* melt-quenched amorphous Si79H21 (2.191 g/cc): r2SCAN+rVV10 (remark: a learned potential made the glass; this method failed its lab check; its conductivities tend to be low) Allen-Feldman thermal conductivity (100 K) 0.382 W/(m K), Allen-Feldman thermal conductivity (150 K) 0.492 W/(m K), Allen-Feldman thermal conductivity (200 K) 0.557 W/(m K), Allen-Feldman thermal conductivity (250 K) 0.598 W/(m K), Allen-Feldman thermal conductivity (400 K) 0.652 W/(m K), Allen-Feldman thermal conductivity (500 K) 0.667 W/(m K)
* amorphous Sb37Ge31Te27Se5: r2SCAN+rVV10 (remark: a learned potential made the glass; this method failed its lab check; its conductivities tend to be low) Allen-Feldman thermal conductivity (100 K) 0.149 W/(m K), Allen-Feldman thermal conductivity (150 K) 0.156 W/(m K), Allen-Feldman thermal conductivity (200 K) 0.158 W/(m K), Allen-Feldman thermal conductivity (250 K) 0.159 W/(m K), Allen-Feldman thermal conductivity (400 K) 0.161 W/(m K), Allen-Feldman thermal conductivity (500 K) 0.161 W/(m K)
* melt-quenched amorphous 67.4ZnO–21.8MgO–3.6Ga2O3–7.3WO3 (mol%): r2SCAN+rVV10 (remark: a learned potential made the glass; this method failed its lab check; its conductivities tend to be low) Allen-Feldman thermal conductivity (100 K) 0.431 W/(m K), Allen-Feldman thermal conductivity (150 K) 0.566 W/(m K), Allen-Feldman thermal conductivity (200 K) 0.656 W/(m K), Allen-Feldman thermal conductivity (250 K) 0.718 W/(m K), Allen-Feldman thermal conductivity (400 K) 0.812 W/(m K), Allen-Feldman thermal conductivity (500 K) 0.840 W/(m K)
* melt-quenched amorphous 95.3TiO2–4.7Bi2O3 (mol%): r2SCAN+rVV10 (remark: a learned potential made the glass; this method failed its lab check; its conductivities tend to be low) Allen-Feldman thermal conductivity (600 K) 1.30 W/(m K)
* melt-quenched amorphous 50.6SiO2–20.5Al2O3–28.9SrO (mol%): r2SCAN+rVV10 (remark: a learned potential made the glass; this method failed its lab check; its conductivities tend to be low) Allen-Feldman thermal conductivity (100 K) 0.390 W/(m K), Allen-Feldman thermal conductivity (150 K) 0.531 W/(m K), Allen-Feldman thermal conductivity (200 K) 0.629 W/(m K), Allen-Feldman thermal conductivity (250 K) 0.699 W/(m K), Allen-Feldman thermal conductivity (400 K) 0.823 W/(m K), Allen-Feldman thermal conductivity (500 K) 0.866 W/(m K)
* amorphous Sb12Te88: r2SCAN+rVV10 (remark: a learned potential made the glass; this method failed its lab check; its conductivities tend to be low) Allen-Feldman thermal conductivity (100 K) 0.148 W/(m K), Allen-Feldman thermal conductivity (150 K) 0.154 W/(m K), Allen-Feldman thermal conductivity (200 K) 0.156 W/(m K), Allen-Feldman thermal conductivity (250 K) 0.157 W/(m K), Allen-Feldman thermal conductivity (400 K) 0.158 W/(m K), Allen-Feldman thermal conductivity (500 K) 0.158 W/(m K)
* melt-quenched amorphous 33.5SnO2–32.4ZnO–25.9SiO2–8.1Ga2O3 (mol%): r2SCAN+rVV10 (remark: a learned potential made the glass; this method failed its lab check; its conductivities tend to be low) Allen-Feldman thermal conductivity (100 K) 0.403 W/(m K), Allen-Feldman thermal conductivity (150 K) 0.524 W/(m K), Allen-Feldman thermal conductivity (200 K) 0.601 W/(m K), Allen-Feldman thermal conductivity (250 K) 0.654 W/(m K), Allen-Feldman thermal conductivity (400 K) 0.738 W/(m K), Allen-Feldman thermal conductivity (500 K) 0.764 W/(m K)
* melt-quenched amorphous B60H34Si6 (1.976 g/cc): r2SCAN+rVV10 (remark: a learned potential made the glass; this method failed its lab check; its conductivities tend to be low) Allen-Feldman thermal conductivity (600 K) 1.01 W/(m K)
* melt-quenched amorphous Sb36Te38Se26: r2SCAN+rVV10 (remark: a learned potential made the glass; this method failed its lab check; its conductivities tend to be low) Allen-Feldman thermal conductivity (100 K) 0.154 W/(m K), Allen-Feldman thermal conductivity (150 K) 0.161 W/(m K), Allen-Feldman thermal conductivity (200 K) 0.164 W/(m K), Allen-Feldman thermal conductivity (250 K) 0.166 W/(m K), Allen-Feldman thermal conductivity (400 K) 0.167 W/(m K), Allen-Feldman thermal conductivity (500 K) 0.167 W/(m K)
* melt-quenched amorphous 60.5SiO2–16.3B2O3–14GeO2–9.3SrO (mol%): r2SCAN+rVV10 (remark: a learned potential made the glass; this method failed its lab check; its conductivities tend to be low) Allen-Feldman thermal conductivity (600 K) 0.800 W/(m K)
* melt-quenched amorphous Si0.65Mg0.35O0.567N0.722: r2SCAN+rVV10 (remark: a learned potential made the glass; this method failed its lab check; its conductivities tend to be low) Allen-Feldman thermal conductivity (100 K) 0.509 W/(m K), Allen-Feldman thermal conductivity (150 K) 0.786 W/(m K), Allen-Feldman thermal conductivity (200 K) 0.988 W/(m K), Allen-Feldman thermal conductivity (250 K) 1.13 W/(m K), Allen-Feldman thermal conductivity (400 K) 1.38 W/(m K), Allen-Feldman thermal conductivity (500 K) 1.47 W/(m K)
* melt-quenched amorphous 64.9HfO2–13.5Y2O3–11.5Al2O3–10.1La2O3 (mol%): r2SCAN+rVV10 (remark: a learned potential made the glass; this method failed its lab check; its conductivities tend to be low) Allen-Feldman thermal conductivity (100 K) 0.403 W/(m K), Allen-Feldman thermal conductivity (150 K) 0.558 W/(m K), Allen-Feldman thermal conductivity (200 K) 0.673 W/(m K), Allen-Feldman thermal conductivity (250 K) 0.756 W/(m K), Allen-Feldman thermal conductivity (400 K) 0.887 W/(m K), Allen-Feldman thermal conductivity (500 K) 0.927 W/(m K)
* melt-quenched amorphous Si0.67La0.33O0.937N0.599: r2SCAN+rVV10 (remark: a learned potential made the glass; this method failed its lab check; its conductivities tend to be low) Allen-Feldman thermal conductivity (600 K) 0.860 W/(m K)
* melt-quenched amorphous Si20S53Te27: r2SCAN+rVV10 (remark: a learned potential made the glass; this method failed its lab check; its conductivities tend to be low) Allen-Feldman thermal conductivity (600 K) 0.165 W/(m K)
* melt-quenched amorphous 56.6In2O3–20.4Ga2O3–23HfO2 (mol%): r2SCAN+rVV10 (remark: a learned potential made the glass; this method failed its lab check; its conductivities tend to be low) Allen-Feldman thermal conductivity (100 K) 0.434 W/(m K), Allen-Feldman thermal conductivity (150 K) 0.574 W/(m K), Allen-Feldman thermal conductivity (200 K) 0.672 W/(m K), Allen-Feldman thermal conductivity (250 K) 0.739 W/(m K), Allen-Feldman thermal conductivity (400 K) 0.843 W/(m K), Allen-Feldman thermal conductivity (500 K) 0.874 W/(m K)
* melt-quenched amorphous Sb24Ge14Te62: r2SCAN+rVV10 (remark: a learned potential made the glass; this method failed its lab check; its conductivities tend to be low) Allen-Feldman thermal conductivity (100 K) 0.143 W/(m K), Allen-Feldman thermal conductivity (150 K) 0.148 W/(m K), Allen-Feldman thermal conductivity (200 K) 0.151 W/(m K), Allen-Feldman thermal conductivity (250 K) 0.152 W/(m K), Allen-Feldman thermal conductivity (400 K) 0.153 W/(m K), Allen-Feldman thermal conductivity (500 K) 0.153 W/(m K)
* melt-quenched amorphous 42ZrO2–58TeO2 (mol%): r2SCAN+rVV10 (remark: a learned potential made the glass; this method failed its lab check; its conductivities tend to be low) Allen-Feldman thermal conductivity (100 K) 0.312 W/(m K), Allen-Feldman thermal conductivity (150 K) 0.417 W/(m K), Allen-Feldman thermal conductivity (200 K) 0.492 W/(m K), Allen-Feldman thermal conductivity (250 K) 0.546 W/(m K), Allen-Feldman thermal conductivity (400 K) 0.635 W/(m K), Allen-Feldman thermal conductivity (500 K) 0.663 W/(m K)
* melt-quenched amorphous Ge27.27Sb18.18Te54.55: r2SCAN+rVV10 (remark: a learned potential made the glass; this method failed its lab check; its conductivities tend to be low) Allen-Feldman thermal conductivity (600 K) 0.157 W/(m K)
* amorphous Hf54Al46 oxynitride with 44% N: r2SCAN+rVV10 (remark: a learned potential made the glass; this method failed its lab check; its conductivities tend to be low) Allen-Feldman thermal conductivity (100 K) 0.352 W/(m K), Allen-Feldman thermal conductivity (150 K) 0.507 W/(m K), Allen-Feldman thermal conductivity (200 K) 0.633 W/(m K), Allen-Feldman thermal conductivity (250 K) 0.731 W/(m K), Allen-Feldman thermal conductivity (400 K) 0.899 W/(m K), Allen-Feldman thermal conductivity (500 K) 0.954 W/(m K)
* melt-quenched amorphous 28.6Al2O3–57.1SnO2–14.3In2O3 (mol%): r2SCAN+rVV10 (remark: a learned potential made the glass; this method failed its lab check; its conductivities tend to be low) Allen-Feldman thermal conductivity (600 K) 1.01 W/(m K)
* melt-quenched amorphous Ge30Sb8Se35Te27: r2SCAN+rVV10 (remark: a learned potential made the glass; this method failed its lab check; its conductivities tend to be low) Allen-Feldman thermal conductivity (100 K) 0.127 W/(m K), Allen-Feldman thermal conductivity (150 K) 0.133 W/(m K), Allen-Feldman thermal conductivity (200 K) 0.136 W/(m K), Allen-Feldman thermal conductivity (250 K) 0.137 W/(m K), Allen-Feldman thermal conductivity (400 K) 0.138 W/(m K), Allen-Feldman thermal conductivity (500 K) 0.139 W/(m K)
* melt-quenched amorphous Si0.74Mg0.18La0.08O1.145N0.423: r2SCAN+rVV10 (remark: a learned potential made the glass; this method failed its lab check; its conductivities tend to be low) Allen-Feldman thermal conductivity (100 K) 0.426 W/(m K), Allen-Feldman thermal conductivity (150 K) 0.629 W/(m K), Allen-Feldman thermal conductivity (200 K) 0.776 W/(m K), Allen-Feldman thermal conductivity (250 K) 0.882 W/(m K), Allen-Feldman thermal conductivity (400 K) 1.07 W/(m K), Allen-Feldman thermal conductivity (500 K) 1.13 W/(m K)
* melt-quenched amorphous 62TiO2–38ZrO2 (mol%): r2SCAN+rVV10 (remark: a learned potential made the glass; this method failed its lab check; its conductivities tend to be low) Allen-Feldman thermal conductivity (100 K) 0.506 W/(m K), Allen-Feldman thermal conductivity (150 K) 0.746 W/(m K), Allen-Feldman thermal conductivity (200 K) 0.921 W/(m K), Allen-Feldman thermal conductivity (250 K) 1.05 W/(m K), Allen-Feldman thermal conductivity (400 K) 1.25 W/(m K), Allen-Feldman thermal conductivity (500 K) 1.31 W/(m K)
* melt-quenched amorphous 51.5Al2O3–48.5SiO2 (mol%): r2SCAN+rVV10 (remark: a learned potential made the glass; this method failed its lab check; its conductivities tend to be low) Allen-Feldman thermal conductivity (100 K) 0.495 W/(m K), Allen-Feldman thermal conductivity (150 K) 0.753 W/(m K), Allen-Feldman thermal conductivity (200 K) 0.948 W/(m K), Allen-Feldman thermal conductivity (250 K) 1.09 W/(m K), Allen-Feldman thermal conductivity (400 K) 1.34 W/(m K), Allen-Feldman thermal conductivity (500 K) 1.42 W/(m K)